Computed values

K2PdCl4 (potassium palladium(II) chloride) in P4/mmm, #123, biaxial ε∥ = +1.2%, (100) plane / PBEsol / mean electron mass: 1.01 electron masses
GeBi3SbTe7 in P3m1 / vdW-DF2 / mean electron mass: 0.12 electron masses
Zn4Se3Te in P3m1, #156 / r²SCAN+D3(BJ)-ATM / mean electron mass: 0.13 electron masses
Sr2CaTi3O9 in P4/mmm, #123, at 4.5 gigapascals / AM05 / mean electron mass: 0.51 electron masses
ScLaInAlO6 in R3, #146 / r²SCAN / mean electron mass: 0.47 electron masses
Li2FeO3 in Cmc21, #36, biaxial ε∥ = +1%, (100) plane / PBEsol / mean electron mass: 4.03 electron masses
Li2NbBiO6 in R-3, #148 / MS2 / mean electron mass: 0.63 electron masses
HfTiGe2O8 in Pm, #6 / PBE (remark: doubtful) / mean electron mass: 4.92 electron masses
Li4AgCl5 in R-3m, #166 / r²SCAN / mean electron mass: 0.78 electron masses
InAl3N4 in Pm, #6, under biaxial strain of +4.5% in the (001) plane, other dimensions fixed / PBE / mean electron mass: 0.20 electron masses
Li2Sr6SbAsO12 in R-3, #148, biaxial ε∥ = +0.8%, (11-20) plane / PBEsol / mean electron mass: 0.43 electron masses
Pb2ZrSnO6 in Amm2 / LAK / mean electron mass: 0.34 electron masses
Li2PbWO6 in P4/m, #83 / PBE (remark: doubtful: the gap is so narrow that the bands may be inverted) / mean electron mass: 0.21 electron masses
Li2TaNbO6 in R-3, +1% uniaxial strain along [11-20] / revPBE (remark: doubtful) / mean electron mass: 0.61 electron masses
MgSnZn2O4 in P-42m, #111 / PBE (remark: doubtful) / mean electron mass: 0.43 electron masses
calcite lutetium orthoborate in R-3c, #167, biaxial ε∥ = +1%, (0001) plane / r²SCAN / mean electron mass: 0.45 electron masses
TiSnO4 in Pnc2, -1.6% uniaxial strain along [010] / PBEsol / mean electron mass: 0.97 electron masses
InAlN2 in P3m1, #156 / LAK / mean electron mass: 0.19 electron masses
Cd2GaIn3O8 in R-3m / r²SCAN / mean electron mass: 0.20 electron masses
AuCl, sheet, -0.5% biaxial strain in its plane / PBE / mean electron mass: 2.61 electron masses
SnSiO4 in C2221, #20 / PBE / mean electron mass: 0.58 electron masses
RbPb2I5 in I4/mcm, #140, at 2 gigapascals / PBEsol / mean electron mass: 0.36 electron masses
AgNbO2S in Ima2 / PBEsol / mean electron mass: 1.57 electron masses
Ga6TeSe2S3, sheet, -0.8% uniaxial strain along a shortest lattice vector / r²SCAN / mean electron mass: 0.20 electron masses